Computed values

With r2SCAN+rVV10, we obtain for Bi3InS6(0001) surface (R3m, rhombohedral) a γ_surf of 0.14 J/m2. Calculations on Fe8Al2Si(10-1) surface (C2/m, monoclinic) with r2SCAN yield a γ_surf of 2.17 J/m2. Calculations on the (11-28) surface of YZnGe (P63/mmc) with r2SCAN+rVV10 yield a γ_surf of 1.49 J/m2. Calculations on BiSb3Se6(001) surface (P21/m, monoclinic) with r2SCAN+rVV10 yield a γ_surf of 0.24 J/m2. Calculations on the (110) surface of SrZrSi2O7 (P21/c) with r2SCAN yield a γ_surf of 1.23 J/m2. With r2SCAN, we obtain for HoFe2B2(001) surface (I4/mmm, tetragonal) a γ_surf of 2.21 J/m2. Calculations on the (100) surface of CuAgZn2 (Fm-3m) with r2SCAN yield a γ_surf of 1.16 J/m2. Calculations on the (103) surface of Rh2TeO6 (P42/mnm) with r2SCAN+U yield a γ_surf of 1.39 J/m2. Calculations on the (111) surface of La3BiO (Pm-3m) with r2SCAN+rVV10 yield a γ_surf of 0.99 J/m2. Calculations on AgPtO2(100) surface (P2/m, monoclinic) with r2SCAN (remark: perhaps lowered by a distortion) yield a γ_surf of 0.94 J/m2. Calculations on the (111) surface of V2Sb24O41 (P222) with r2SCAN (remark: perhaps lowered by a distortion) yield a γ_surf of 0.34 J/m2. Calculations on LaRhGe2(001) surface (Cmcm, orthorhombic) with r2SCAN yield a γ_surf of 1.12 J/m2. Calculations on Ni2Zn3Ge(311) surface (Fd-3m, cubic) (nonmagnetic calculation) with r2SCAN yield a γ_surf of 1.35 J/m2. Calculations on ordered Ge0.1875Si0.8125(021) surface (P1, triclinic) with r2SCAN (remark: may be polar) yield a γ_surf of 1.57 J/m2. With r2SCAN, we obtain for huntite-type ErAl3(BO3)4(10-11) surface a γ_surf of 1.05 J/m2. Calculations on the (101) surface of InSbSe (Pnma) with r2SCAN yield a γ_surf of 0.34 J/m2. With r2SCAN, we obtain for Fe2Be(332) surface (I4/mcm, tetragonal) a γ_surf of 2.68 J/m2. With r2SCAN, we obtain for YNi3Si2(11-21) surface (P6/mmm, hexagonal) a γ_surf of 1.71 J/m2. With r2SCAN, we obtain for Fe3Co4Al(100) surface (Im-3m, cubic) a γ_surf of 2.94 J/m2. With r2SCAN, we obtain for AlGeP(01-13) surface (P3m1, trigonal) (remark: may be polar) a γ_surf of 1.13 J/m2. With r2SCAN+rVV10, we obtain for the (041) surface of CaIrSn2 (Cmcm) a γ_surf of 1.06 J/m2. Calculations on MoNi8(411) surface (I4/mmm, tetragonal) (nonmagnetic calculation) with PBEsol yield a γ_surf of 2.73 J/m2. With r2SCAN, we obtain for NdHf2N3(10-13) surface (P-3m1, trigonal) a γ_surf of 1.62 J/m2. With r2SCAN+rVV10, we obtain for K3AsSe3(210) surface (P213, cubic) a γ_surf of 0.34 J/m2. Calculations on the (101) surface of AgZnGaS3 (C2221) with r2SCAN yield a γ_surf of 0.47 J/m2. With r2SCAN, we obtain for the (11-21) surface of Cu5Si (P-62m) a γ_surf of 1.48 J/m2. With r2SCAN+rVV10, we obtain for wurtzite CdTe(21-30) surface (P63mc, hexagonal) a γ_surf of 0.34 J/m2. Calculations on BiIn2S4(001) surface (Imma, orthorhombic) with r2SCAN+rVV10 yield a γ_surf of 0.28 J/m2. With r2SCAN, we obtain for W2AlSi3(102) surface (P4mm, tetragonal) a γ_surf of 2.41 J/m2. Calculations on the (111) surface of MnP-type PdGe (Pnma) with PBEsol yield a γ_surf of 1.23 J/m2. With r2SCAN, we obtain for Ca2MgPd2(001) surface (Immm, orthorhombic) a γ_surf of 0.79 J/m2. With r2SCAN, we obtain for BaAl3Si(001) surface (I4mm, tetragonal) a γ_surf of 0.72 J/m2.